Computed values

* Cu2InAlSe2S2 (P1): HSEsol calculated minimum vertical gap between the valence and conduction bands 1.77 eV, ρ_calc 4.87 g/cc, decomposition energy ΔEd (compound minus competing phases) 39 meV atom⁻¹
* YHf2B6 (P6/mmm, no. 191): DFT (r2SCAN) calculated band-gap energy 0.0 eV
* KTmS2 (R-3m, no. 166): hybrid DFT (HSE06) (remark: 4f levels left out) calculated minimum vertical gap between the valence and conduction bands 4.14 eV, bandgap calculated with spin–orbit coupling (SOC) 3.21 eV
* tricalcium silicate (P63mc, no. 186): Boltzmann equation in r2SCAN proportion of κL due to wave-like phonon tunnelling at 300 K (Boltzmann equation, r2SCAN) 11.00 %, max-to-min anisotropy ratio of the phonon thermal conductivity at 300 K from r²SCAN BTE calculations 1.01, smallest principal value of the lattice thermal conductivity tensor at 300 K calculated with the r²SCAN functional 3.54 W/(m K), mean relative phonon linewidth at 300 K (BTE, r2SCAN) 2.50 %, lattice thermal conductivity (κxx + κyy + κzz)/3 at 300 K (r2SCAN, BTE) 3.55 W/(m K)
* ordered Mg0.25Zn0.75O (Pmn21, no. 31), (230) facet: DFT (r2SCAN) surface energy σ 1.2 J m⁻²
* SrAu2Sb2 (P21/m, no. 11): DFT (PBEsol) ρ(300 K) for 8 nm × 8 nm wire 56.5 micro-ohm cm
* Nb2C (Pnma), (212) surface: DFT (r2SCAN) WF 3.6 eV
* ZnGeAsP (Cc), temperature: 300: DFT (r2SCAN) max. principal κL (300 K, BTE, r2SCAN) 23.88 W/(m K), lattice contribution to the thermal conductivity at 300 K (directional average, single isotope per element, r2SCAN + BTE) 23.40 W/(m K), four-phonon (4ph) share of scattering among the phonons responsible for heat transport at 300 K from the Peierls–Boltzmann equation in r2SCAN 8.0 %, Λ at κ_cum/κL = 0.5 (r2SCAN phonon BTE, 300 K) 264.3 nm, κL along a at 300 K (BTE, r2SCAN) 22.60 W/(m K), phonon thermal conductivity along b at 300 K from r²SCAN Boltzmann transport calculations 21.13 W/(m K)
* HfNbC2 (R-3m, no. 166): r2SCAN, harmonic r2SCAN-calculated lowest optical vibrational frequency at Γ (minus sign for imaginary modes) 144 1/cm, highest zone-centre mode frequency from r²SCAN, neglecting LO–TO splitting 699 1/cm, minimum r2SCAN phonon frequency at cell-doubling zone-boundary points (negative if imaginary) 101 1/cm, r2SCAN most negative phonon frequency (0 if no imaginary modes) 0 1/cm, maximum phonon energy ħω_max (r²SCAN) 699 1/cm, r2SCAN phonon frequency averaged over all modes 372 1/cm
* Sc5Sb2 (Cmcm, no. 63): r2SCAN+rVV10 bulk elastic modulus 75 GPa
* HfZr5Si4 (Amm2): DFT (r2SCAN) ρ_calc 6.68 g/cc, energy of cohesion 6.26 eV per atom, total DOS at the Fermi energy 0.74 per eV per atom
* SrPb3 (Pm-3m, no. 221): DFT (r2SCAN) E_f -0.4 eV per atom